DFT results

Ca1 Sb1 Sr1 (space group I4/mmm), element: F
functional: r2SCAN
mean binding energy of fluorine in the interstices: 6.22 eV/atom
ΔV/V0 on F insertion: 6.0 %
E_hull of the F-filled phase (that phase excluded from the hull): -10 meV atom⁻¹
avg. E_bind of F inserted into the host: 6.22 eV
absolute value of the volume change per inserted fluorine atom: 6.3 Å^3

CsLu2O3(OH) (space group I4mm)
functional: r²SCAN+rVV10
atomic volume: 17.2 Å3/atom

ordered In₀.₇₅Ga₀.₂₅Br (space group Pmm2)
functional: r²SCAN, of the electrons alone, at long wavelengths
refr. index: 2.742
birefringence Δn: 0.328

Ge6 Pd1 Yb2 (space group Amm2)
functional: r2SCAN
total magnetic moment per atom: 0.00 μ_B/atom

H8 Ir1 Li1 (space group I4̄)
functional: r²SCAN+D4
signed distance to the hull of all other phases (positive above): 43 meV atom⁻¹

lanthanum oxide hydroxide (space group Pmn2₁)
functional: r²SCAN+D4
formation energy: -2.79 eV/atom

B4 Sc1 (space group P4/mbm)
functional: r2SCAN
atomic volume: 9.4 Å3/atom

NiCoO2 (space group P4/mmm)
functional: r²SCAN+U+rVV10
atomic volume: 9.3 Å3/atom